- step MeCp* + O* → cyclo[C(CH<sub>2</sub>)CHCHCHCH]* + OH* at Ir(100): rev-vdW-DF2 (remark: this method missed its lab check; the barrier may be too low, as DFT didn't follow the whole path) activation energy relative to the separately adsorbed reactants 0.67 eV
- reaction Ru(dmpd)2* + O* → Ru(CH3C(CH)CHC(CH2)CH3)(dmpd)* + OH* on Ru(0001), dmpd: 2,4-dimethylpentadienyl: rev-vdW-DF2 (remark: this method missed its lab check; a lower path, on which other bonds change too, may exist; the barrier may be far too high, as the path may not begin at the reactant's lowest pose) activation energy relative to the separately adsorbed reactants 1.48 eV
- the reaction Rh(C2H4)2(Cp)* + O* → Rh(cyclo[CCHCHCHCH])(C2H4)2* + OH* on Rh(211) precovered with 7.9 O per nm², 1.78 nm² cell: r2SCAN+rVV10//rev-vdW-DF2 (remark: the same calculation in rev-vdW-DF2 missed its lab check on clean surfaces' barriers; the layer rearranges into a higher form than its reference, and a lower one may exist; an adsorbate's ring lies on the surface, and has nearly left its metal; an adsorbed state may be short-lived; the slab's lower magnetic state isn't used) activation energy relative to the separately adsorbed reactants 1.27 eV